Calculated properties

- amorphous SiO$_{2}$ with 4.1 OH per 100 Å² of surface, reaction O-H* + Mo(C6H6)2 → O-Mo(C6H6)(C6H6·H)* at a full inhibitor layer of bis(dimethylamino)dimethylsilane (bound by SiMe2(NMe2)2 + H* → SiC4H12N* + C2H7N; 2.1 per nm²), less one molecule per cell,, A = 1.45 nm² per cell: optB88-vdW//r2SCAN+rVV10 (remark: not checked against measurements; a spectator ligand has slipped on or left its metal; a structure isn't fully relaxed; one patch of a glass that a learned potential made; the reference layer relaxed to a lower form; the slab has a lower form) ΔE$_{TS}$ (vs. separated reactants) 0.88 eV, change in transition-state energy on inhibition, inhibited minus uninhibited, most favourable site on each surface 1.30 eV
- gaseous TeCl, name: tellurium monochloride: PBE0-D3(BJ)//ωB97X-D3(BJ) (remark: this method's mean absolute error is over its lab check's limit) EA (adiabatic) 2.26 eV
- Hf(NEt2)4 adsorbed on hydroxylated anatase TiO2(001), with 4.7 terminal OH per nm², intact molecule, surface coverage 0.39 nm^-2: r2SCAN+rVV10 (remark: not checked against measurements; the gap nearly closes, so it's sensitive to the cell and method; the real surface's reconstruction is left out; at best metastable, as a reacted form is lower in r2SCAN+rVV10) adsorption energy E$_{ads}$ (negative = exothermic) -1.05 eV
- H_i in a-In-Ga-Zn-O (In:Ga:Zn = 4:1:1), mean over sites, E$_{F}$ = E$_{c}$, versus ½H$_{2}$: DD-PBE0 (remark: a learned potential made the glass; not checked against measurements) formation energy at charge +1 -0.63 eV, ΔE$_{f}$ for q = -1, considering only hydridic H for q = -1 0.97 eV
- polar o-phase of Hf$_{0.5}$Zr$_{0.5}$O$_{2}$ (Pca2₁), coherently strained (111) film, +2% biaxial, disorder represented by one Hf$_{16}$Zr$_{16}$O$_{64}$ quasirandom cell, single ferroelectric domain, 1-axis long, 3-axis parallel to the fluorite-referenced polarization: r²SCAN (remark: not checked against measurements) piezoelectric strain coefficient d$_{33}$,f of a clamped thin film, normal to the film plane -1.55 pm/V
- iridium in Fm-3m, freestanding (100) thin film (t = 1.16 nm), slab of 6 atomic layers, ordered H adlayer (6.7 atoms/nm²) on the top surface, 300 K, transport along [001]: RPBE on rescaled r2SCAN geometries (remark: not checked against measurements) Sharvin conductance per width G$_{Sh}$/W at a Fermi-level offset of -0.2 eV 22.0 G₀/nm, Sharvin conductance per width G$_{Sh}$/W at a Fermi-level offset of -0.1 eV 20.6 G₀/nm, Sharvin conductance per width G$_{Sh}$/W at a Fermi-level offset of +0.1 eV 20.7 G₀/nm, Sharvin conductance per width G$_{Sh}$/W at a Fermi-level offset of +0.2 eV 21.5 G₀/nm
- aqueous equilibrium [InF2(H2O)4]⁺ + F⁻ ⇌ [InF3(H2O)4]: LC-ωPBE-D3(BJ)/SMD//B3LYP-D4 with no outer waters (remark: the same calculation in ωB97M-V/SMD missed its lab check; the method's mean absolute error on like measurements is 8.8 log units; a structure keeps a stray imaginary mode) log10 of the stability constant at 25 °C 11.3
- first intermediate (IM1) in the aqueous reaction of the H$_{2}$F$_{3}$⁻ ion with Si(OH)$_{3}$-N(SiH$_{3}$)$_{2}$ (silicon nitride cluster model, Si-N cleavage), 3 further explicit waters, etchant at 1 mol/L, associative path; at this point: adduct: ωB97M-V/SMD//B3LYP-D4 Wiberg index of the scissile Si–N bond to the leaving group 0.68, IAO atomic charge at the Si centre 1.86 e, IAO charge on the leaving N -1.34 e, Si-F Wiberg bond order (new bond) 0.45
- rhombohedral barium titanate, C$_{O}$: HSE06 (remark: the host's gap is unsure) (1+/2-) charge transition level above the VBM 2.85 eV, (1+/2-) charge transition level below the CBM 1.44 eV
- gold in Fm-3m, Sc substituting for Au at the unstable stacking fault for 1/6[11-2] slip on (111): r²SCAN Bader charge of Sc at the site nearest the fault plane 1.75 e, distance between scandium and its closest atom, for Sc on the site nearest the fault plane 2.845 Å, Bader charge of Sc far from the fault 1.74 e, d$_{NN}$(Sc) far from the fault 2.896 Å, relaxation volume Ω$_{rel}$ in the bulk-like region distant from the fault 1.7 Å³
- gas-phase dissociative ionization e⁻ + SeH(vinyl) → Se(vinyl)⁺ (rearranged) + H + 2 e⁻: ωB97M-V//ωB97X-D3(BJ) (remark: not checked against measurements; a ground state's spin is unsure) thermodynamic threshold (T = 0 K) 11.61 eV
- the reaction TiCpCl* → Ti(Cp)* + Cl* on Si-terminated C49-TiSi2(021) (axes a < c < b): optB88-vdW//rev-vdW-DF2 (remark: the same calculation in rev-vdW-DF2 missed its lab check; the surface itself rearranges; the saddle has no imaginary mode on a rigid slab; the barrier may be far too high, as the path may not begin at the reactant's lowest pose) forward barrier E$_{a}$,fwd, referenced to the adsorbed reactant 0.60 eV
- gas-phase dissociation TiCpBr2 → TiBr2 + Cp: PBE0-D3(BJ)//ωB97X-D3(BJ) (remark: not checked against measurements) bond dissociation energy at 0 K 3.98 eV
- gaseous W(OMe)4⁻, doublet, anion of: tetramethoxotungsten: ωB97X-D3(BJ) zero-point vibrational energy 4.509 eV
- InGaZnO$_{4}$ in a low-density amorphous state at 5.24 g/cm³, O atom (bonded to 1 In, 1 Ga and 2 Zn; 2.67 Å from the defect) at interstitial H (charge -1; as H on metal; nearest metals Ga at 1.6 Å, In at 2.7 Å, Ga at 2.7 Å, Ga at 2.9 Å and Zn at 2.9 Å): r²SCAN (remark: not checked against measurements; a learned potential made the glass; usually not the lowest form at this charge; without the cell's charged background, about 0.2 eV higher per unit of positive charge; with the core hole its sign may differ) O 1s BE shift (initial state only) vs. mean O BE of the defect-free film -0.14 eV, initial-state O 1s core-level binding energy shift relative to the same atom in the defect-free structure -0.14 eV
- fluorinated (111)-oriented slab of bixbyite In$_{2}$O$_{3}$ with 3.4 × 10¹⁴ fluorine atoms per cm², ligand transfer F* + Al(CH3)3 → CH3* + AlF(CH3)2, which hands CH3 to a top In atom (originally bonded to 3 O and 3 F), surface area of 1.78 nm² per cell: transition-state theory on r2SCAN+rVV10 (remark: this method missed its lab check on barriers; a higher saddle may lie on the way; the products lie above the transition state) log10 k$_{ads}$→TS (s⁻¹) at 150 °C, adsorbed state as reactant -2.2, log10 k$_{ads}$→TS (s⁻¹) at 250 °C, adsorbed state as reactant 0.3, log10 k$_{ads}$→TS (s⁻¹) at 350 °C, adsorbed state as reactant 2.1